First-principles data

At the LAK with a full core hole on r2SCAN geometries level, an O atom (neighbours Ga at 1.85 Å (which has 4 O), Ga at 1.88 Å (4 O), Ga at 1.93 Å (4 O); 2.43 Å from the defect) at an O vacancy (charge +2; the missing O was bonded to 3 Ga; nearest metals Ga at 2.0 Å, Ga at 2.1 Å, Ga at 2.7 Å, Ga at 2.7 Å and Zn at 3.2 Å) in amorphous gallium-zinc oxide (5:1 Ga:Zn) (broadened by 1 eV, energy scale aligned to the experimental peak of ZnO) (remark: such values missed their lab check; a learned potential made the glass) shows an onset of the O K-edge absorption (where the cross-section reaches 0.25 Mb) of 532.84 eV, a centroid of the O K-edge absorption (over 528 to 548 eV) of 538.64 eV, a peak energy of the O K-edge absorption (1st of 2 peaks) of 534.2 eV and a peak energy of the O K-edge absorption (2nd of 2 peaks) of 537.2 eV.

At the r2SCAN + harmonic transition-state theory level, interstitial C diffusion in hexagonal AlTi₂N (P6₃/mmc) (C on the N site with that atom kicked out in the ground state, along the fastest diffusion direction, in the (001) plane) (remark: not checked against measurements; the lowest interstitial has a host atom off its site, which may take a high barrier to reach; in the undisturbed crystal it would dissolve less, bind to vacancies more strongly and perhaps move faster; reaching this path from the most stable site may cost more) shows a log10 of the diffusivity in m²/s (100 °C) of -31.6, a log10 of the diffusivity in m²/s (400 °C) of -20.5, a log10 of the diffusivity in m²/s (800 °C) of -15.3, an activation energy of diffusion (Arrhenius slope at 400 °C) of 1.86 eV and a log10 of the diffusion prefactor D0 in m²/s (400 °C) of -6.6.

At the LAK with a full core hole on r2SCAN geometries level, an O atom (neighbours Ga at 1.87 Å (which has 4 O), Ga at 2.04 Å (6 O), In at 2.08 Å (5 O)) in amorphous mixed oxide of indium, gallium and zinc in the atomic proportions 1:4:1 (sample 2, generated by quenching, no defect introduced, smeared by 1 eV, energy axis anchored to the peak position measured for ZnO) (remark: not checked against measurements; a learned potential made the glass) shows a peak cross-section of the O K-edge absorption (1st of 3 peaks) of 1.15 Mb, a peak cross-section of the O K-edge absorption (2nd of 3 peaks) of 0.63 Mb and a peak cross-section of the O K-edge absorption (3rd of 3 peaks) of 0.43 Mb.

At the r2SCAN+rVV10//rev-vdW-DF2 level, the reaction Ru(cyclo[CH2CHCHCHCHCH])* → Ru* + cyclo[CH2CHCHCHCHCH]* on Ru(0001) precovered with 3.9 CO per nm² (1.02 nm² of surface per periodic cell) (remark: the same calculation in rev-vdW-DF2 missed its lab check on clean surfaces' barriers; DFT didn't follow the whole path) shows an activation barrier from the adsorbed reactant of 0.85 eV and a reverse activation barrier from the separately adsorbed products of 1.32 eV.

According to harmonic transition-state theory on r2SCAN+rVV10//rev-vdW-DF2, the reaction Sc(N(CH3)2)3* → Sc(CH3NCH2)(N(CH3)2)2* + H* on Al/Sc-terminated Al3Sc(111) precovered with 10.3 H per nm² (2.03 nm² of surface per periodic cell) (remark: the same calculation in rev-vdW-DF2 missed its lab check on clean surfaces' barriers; the surface itself rearranges; may be too fast, as any rise to the separated fragments isn't counted) has a log10 of the forward rate constant in s⁻¹ (200 °C) of 1.3, a log10 of the forward rate constant in s⁻¹ (300 °C) of 3.3 and a log10 of the forward rate constant in s⁻¹ (400 °C) of 4.7.

According to HSE06 on r2SCAN geometries, a Zn atom (bonded to 5 O; 3.59 Å from the defect) at interstitial H (charge -1; as H on metal; nearest metals In at 1.9 Å, In at 2.0 Å, In at 2.9 Å, Zn at 3.1 Å and Zn at 3.4 Å) in amorphous indium-zinc oxide (5:1 In:Zn) (remark: such values missed their lab check; a learned potential made the glass; usually not the lowest form at this charge) has a quadrupole coupling C_Q of ⁶⁷Zn of 11.7 MHz.

At the r2SCAN+rVV10 level, W(NtBu)2(NMe2)2 adsorbed on bare β-Ga2O3(010) (coverage 0.49 × 10¹⁴ cm⁻², molecular state) (remark: the surface is metastable, as it has a lower form) shows a deformation energy of the surface of 2.75 eV, a deformation energy of the adsorbate of 3.86 eV, an interaction energy of the deformed adsorbate and surface of -11.10 eV and a nonlocal dispersion term of the adsorption energy of -1.24 eV.

At the PBEsol (partly with r2SCAN force constants) + T-matrix and Boltzmann transport level, a vacancy on the Te sublattice of cubic ZnTe (F4̄3m) (BTE-RTA, T = 300 K, q = +2, n_def = 1e20 cm⁻³, carrier-phonon scattering not included) (remark: the same calculation in r2SCAN missed its lab check on dopants that give free carriers; the defect's scattering is probably a little low; a lower structure may have been missed; this charge state may not be the stable one) shows a phonon frequency (below which 50% of the heat is carried) of 0.81 THz and a phonon mean free path (below which 50% of the heat is carried) of 150 nm.

At the RPBE level, an isolated Nb adatom at the A step of stepped Ni(111) (square microfacet) (remark: the same calculation in r2SCAN+rVV10 missed its lab check on metal adatoms; one such structure, met by chance) shows an adsorption energy from the free atom, once it has entered or rearranged the surface of -6.416 eV.

At the DFT (PBEsol) level, the band of the wag of CH2 bonded to C and N (mixed with the umbrella of CH3 bonded to C; 4 modes per cell) at the reacting site after the step O-H* + Hf(NEt2)4 → O-Hf(NEt2)3* + HNEt2 on α-cristobalite SiO₂(101) slab bearing 4.9 single silanols (≡Si-OH) per square nanometer of surface (cell covering 1.6 square nanometres) (remark: not checked against measurements; the product may have lower forms; rough, from few k-points) shows an infrared intensity (per cell, summed over both in-plane directions) of 130 km/mol.

At the rev-vdW-DF2//r2SCAN+rVV10 level, the etch step *Al + *OH + HBr(g) → *Al-Br + H2O(g) (HBr turning OH into H2O) on amorphous Al₂O₃ (7.2 OH/nm²) (simulation cell with a 1.11 nm² cross-section parallel to the surface) (remark: not checked against measurements; a higher saddle may lie on the way; a lower path may exist; one patch of a glass that a learned potential made; other bonds change too; the saddle covers only a later part of the step; the surface is metastable, as it has a lower form) shows an activation barrier (from the adsorbed state) of 0.04 eV.

According to DFT (r2SCAN), an O atom (neighbours Ga at 1.87 Å (which has 5 O), In at 1.99 Å (5 O), In at 2.17 Å (6 O); 2.56 Å from the defect) at an O vacancy (charge +2; the missing O was bonded to 2 In and 2 Ga; nearest metals In at 2.2 Å, Ga at 2.3 Å, Ga at 2.4 Å, In at 2.7 Å and Ga at 3.3 Å) in InGaZnO₄ (amorphous) (remark: such values missed their lab check; a learned potential made the glass) has a quadrupole coupling C_Q of ¹⁷O of 5.19 MHz and a field-gradient asymmetry η of 0.85.

At the r2SCAN+rVV10 level, (Ga, Gd)-codoped w-AlN with Ga on 8.33% and Gd on 8.33% of cation sites (zero stress, one Al₄₀Ga₄Gd₄N₄₈ SQS supercell, coherent switching path through the planar layered-hexagonal structure) (remark: 4f levels left out) shows a volume per cation site (at the transition state) of 20.97 Å³, a c/a ratio (at the transition state) of 1.279 and a calculated band gap (at the transition state) of 3.08 eV.

At the RPBE on r2SCAN geometries level, substitutional Pt on the Mo site (Pt(Mo)) in cubic AlMo₃ (Pm3̄n) (remark: not checked against measurements) shows a solution energy (against bulk Pt and bulk Mo) of 0.29 eV.

According to r2SCAN+rVV10 with HSE06 band edges, substitutional S on the Sb site (S(Sb)) in cubic ordered AlSb₀.₇₅As₀.₂₅ (P4̄3m) (ordered phase of the alloy) (remark: this method missed its lab check) has a highest stable charge of 1 e and a lowest stable charge of 0.00 e.

At the RPBE on r2SCAN+rVV10 geometries level, one Nb atom on suspended single-layer 1H-WSe₂ with two adjacent Se2 double vacancies, each an empty column (remark: the same calculation in r2SCAN+rVV10 missed its lab check) shows a binding energy (at its deepest site, against the free atom, positive if bound) of 5.36 eV, an energy relative to the free atom (at the transition state for passing through) of -3.95 eV, an energy relative to an adatom on the pristine sheet (at its deepest site) of -4.13 eV and an energy relative to an adatom on the pristine sheet (at the transition state for passing through) of -2.72 eV.

According to transition-state theory with Eckart tunneling on PBE0-D3(BJ)//ωB97X-D3(BJ), the gas-phase conversion of MoO₂(CH₃O)Cl to MoO₂(CH₃O)₂ via protonolysis by CH₃OH with release of HCl (remark: the same calculation in ωB97M-V missed its lab check on rates) has a log10 of the rate constant in cm³ molecule⁻¹ s⁻¹ (100 °C, high-pressure limit) of -18.1, a log10 of the rate constant in cm³ molecule⁻¹ s⁻¹ (200 °C, high-pressure limit) of -17.4, a log10 of the rate constant in cm³ molecule⁻¹ s⁻¹ (300 °C, high-pressure limit) of -16.9 and a log10 of the rate constant in cm³ molecule⁻¹ s⁻¹ (400 °C, high-pressure limit) of -16.5.

According to r2SCAN on PBEsol geometries, random substitution of molybdenum by antimony in cubic Mo (Im3̄m) (12.0 for every 100 atomic sites of the perfect crystal) has a rough share of the projected density of states at the Fermi level (on Mo) of 97 % and a rough share of the projected density of states at the Fermi level (on Sb) of 3 %.

At the DFT (r2SCAN) level, an V atom inserted into amorphous Ta₂N (optimized from starting points in the largest free-volume pockets, avg. over sites) (remark: a learned potential made the glass) shows a Bader charge of V (at the easiest hop's saddle) of 0.81 e, a Bader volume of V (at the easiest hop's saddle) of 11.2 Å³, a magnetic moment of V (at the easiest hop's saddle) of 0.3 μB and a distance from V to its nearest atom (at the easiest hop's saddle) of 1.94 Å.

At the r2SCAN ΔSCF on HSE06 geometries level, a C atom (bonded to 1 C at 1.64 Å and 3 Si at 1.91 to 1.94 Å; 1.5 Å from the defect's centre; 1.3 Å into the 4H-SiC from the interface at the Si face (0001) of 4H-SiC) at a regular C-C bond with added NH (charge 0; 0.1 Å into the 4H-SiC from the interface at the Si face (0001) of 4H-SiC) in a stack of SiO2 on the polar faces of 4H-SiC (model 4) (remark: atoms' shifts narrowly missed their lab check; one small model of the interface; a bond of the stack has broken; the named bond stays whole, and another breaks) shows a core-level C 1s binding-energy shift (relative to the same atom without the defect) of -0.10 eV.

At the DFT (r2SCAN) level, a Si–Sc defect pair (Si(Zr)–Sc(Zr)) in m-ZrO₂ (charge -1, atom: O with 1 Si at 1.65 Å, 1 Zr at 2.22 Å and 1 Sc at 2.31 Å, 1.7 Å from the defect) shows a Bader charge of O (ground state) of -1.50 e and a change in the Bader charge of O (from the perfect crystal) of -0.20 e.

At the DFT (r2SCAN) level, the recoil ejection of GaCl from the surface of (110)-oriented GaAs with 3.0 × 10¹⁴ chlorine atoms/cm² added to its bare surface (collective kick of the GaCl unit (shared ligands in) along the surface normal, outward, 3 Ga–As and 1 Cl–Ga bonds to the surface, Ga at −1.91 Å relative to the highest atom, 1.35 nm² cell, 0 K) shows a mean length of its Ga-As bonds to the surface (before the kick) of 2.55 Å, a length of its Cl-Ga bond to the surface (before the kick) of 2.33 Å, a Ga-Cl bond length within the group (before the kick) of 2.56 Å, a total Bader charge of the group (before the kick) of 0.12 e, a Bader charge of the kicked Ga (before the kick) of 0.75 e and a mean Bader charge of the As bonded to it (before the kick) of -0.48 e.

According to optB86b-vdW on r2SCAN geometries, Ni on Rh's site in RhAl (Pm-3m) (rich limits set by the pure elements or spontaneous vacancies, ignoring other compounds) (remark: not checked against measurements) has a solution energy (Rh-rich, Ni from bulk Ni) of 1.03 eV and a solution energy (Al-rich, Ni from bulk Ni) of -0.70 eV.

According to r2SCAN ΔSCF, a Cu–Zr defect pair (Cuᵢ–Zr(Hf)) in baddeleyite-type HfO₂ (charge +3, atom: O with 1 Cu at 1.83 Å, 2 Hf at 2.18 to 2.20 Å and 1 Zr at 2.32 Å, 1.8 Å from the defect) (remark: such values missed their lab check) has an initial-state part of the O 1s shift (relative to the same site in the perfect crystal) of 1.98 eV.

According to transition-state theory on rev-vdW-DF2//r2SCAN+rVV10, the etch step (*Ge)2(*SiH)Ge• + CH3F(g) → (*Ge)2(*SiH)GeF + CH3(g) (the dangling bond taking F from CH3F) on Si₀.₅Ge₀.₅(100)(2×1) with two H per dimer (one on each atom) (computational cell spanning 1.22 nm² in the surface plane) (remark: r2SCAN+rVV10 missed its lab check on barriers; one random arrangement of the alloy; semilocal DFT tends to lower or remove radicals' barriers) has a log10 of the rate of crossing the barrier in s⁻¹ (from the gas at 1 Torr, per free site, 25 °C) of -7.4, a log10 of the rate of crossing the barrier in s⁻¹ (from the gas at 1 Torr, per free site, 250 °C) of -2.4, a log10 of the rate of crossing the barrier in s⁻¹ (from the gas at 1 Torr, per free site, 600 °C) of 0.6, a log10 of the rate constant of crossing the barrier in s⁻¹ (from the adsorbed state, 25 °C) of -1.2 and a log10 of the rate constant of crossing the barrier in s⁻¹ (from the adsorbed state, 250 °C) of 4.9.

According to ωB97M-V//ωB97X-D3(BJ), the exit-channel complex of the protolysis HfCl₃F(g) + HCl(g) → HfCl₄(g) + HF(g) (calculated as a singlet) (remark: not checked against measurements) has an enthalpy at 298 K relative to the separated reactants of -3.3 kJ/mol.

At the ωB97X-D3(BJ) level, gaseous Ir(CH3N(CH3)NH)(cod) (cod: 1,5-cyclooctadiene) shows a dipole moment of 2.92 D.

According to ωB97M-V/SMD//B3LYP-D4, Si–O bond scission in Si(OH)₃-OSiH₃, a molecular model of SiO₂, via acidic hydrolysis with H₃O⁺ in water (associative attack at 1 molar etchant, with 6 more water molecules included explicitly) (remark: this method missed its lab check; probably too high, as the hydronium must stay beside the bond) has an electronic energy of the reactant complex relative to the separated reactants of -50.1 kJ/mol, an electronic energy of the first transition state relative to the separated reactants (Si-O forms) of -8.8 kJ/mol, an electronic energy of the intermediate relative to the separated reactants (adduct) of -20.8 kJ/mol, an electronic energy of the second transition state relative to the separated reactants (Si-O breaks and 2 H transfers) of 14.5 kJ/mol and an electronic energy of the product complex relative to the separated reactants of -33.7 kJ/mol.

According to r2SCAN+rVV10, an N atom (in H3N2; bonded to H and N, and to Zn of the surface) of the adsorbed product of the step N2H4 → NHNH2* + H* (N2H4 dissociates at a bond to H) on bare (101̄0) facet of hexagonal wurtzite ZnO (areal coverage of 0.75 per square nanometer) (remark: the product may have lower forms) has a bond length N-H of 1.02 Å, a bond length N-N of 1.47 Å, a bond length N-Zn (to the surface) of 1.92 Å and a height above the adsorbate-free surface's top heavy atom of 1.8 Å.

According to RPBE on r2SCAN geometries, Ag migration by the vacancy mechanism in RuTi (Pm-3m) (on Ru's site, paired with a vacancy of Ru) (remark: not checked against measurements; an upper bound; activation energies built on it missed their lab check) has a migration barrier (in all three dimensions) of 3.64 eV and a top of the highest hop in which the guest moves (above the lowest guest-vacancy pair) of 3.08 eV.

At the r2SCAN+rVV10 level, a free-standing (001) film of 6 cation layers cut from polar orthorhombic (Pca21) ZrO2 (polar axis c, 1×2 cell, with 2 × (OH⁻ added on the positive face and H⁺ added on the negative face), doped with 1 Al for Zr and 1 F for O per 53 Å² cell, dopants in the outermost cation layer at the polarization's negative face) (remark: not checked against measurements; sensitive to the arrangement of H; the k-mesh can miss a band edge) shows an ionisation energy (polarization's positive face) of 6.49 eV, an ionisation energy (polarization's negative face) of 6.60 eV, an electron affinity (polarization's positive face) of 2.66 eV, an electron affinity (polarization's negative face) of 2.77 eV and a calculated band gap (counting any surface states) of 3.83 eV.

According to PBE0-D3(BJ)/SMD//B3LYP-D4 with no outer waters, the conversion of [Ba(H₂O)₉]²⁺ to [BaBr(H₂O)₇]⁺ in water by uptake of one Br⁻ ion and loss of 2 H₂O (remark: the same calculation in ωB97M-V/SMD missed its lab check; the method's mean absolute error on like measurements is 10.0 log units) has a log10 of the binding constant at 25 °C of 4.8.